Computed values

Within HSE06-D3(BJ)//r2SCAN+rVV10 with a CCSD(T) cluster correction, the reaction O-ZnCl* + H2O → O-Zn(OH)* + HCl (co-reactant's ligand exchange; following O-H* + ZnCl2 → O-ZnCl* + HCl; the grafted Zn is bonded to one O and one OH of the surface) on α-cristobalite SiO₂(101) surface with 4.9 single silanol groups/nm² (calculated in a cell of 1.63 square nanometers) (remark: not checked against measurements) is found to have an adsorption energy before reaction (negative if bound) of -1.06 eV, a reaction energy (from the separated reactants to the separated products) of 0.88 eV, a reaction energy (from the separated reactants to the adsorbed products, before desorption) of 0.50 eV and a desorption energy of the gaseous product of 0.38 eV. Within HSE06-D3(BJ)//r2SCAN+rVV10 with a ωB97M-V cluster correction, the etch step (*Ge)GeH3 + HCl(g) → *GeH + GeH3Cl(g) (HCl breaking the last Ge-Ge back bond) on H-terminated Ge(111) (one H per surface Ge atom) (computational cell spanning 1.25 nm² in the surface plane) (remark: not checked against measurements) is found to have an adsorption energy before reaction (negative if bound) of -0.14 eV, a reaction energy (from the separated reactants to the separated products) of -0.02 eV, a reaction energy (from the separated reactants to the adsorbed products, before desorption) of -0.29 eV and a desorption energy of the gaseous product of 0.27 eV.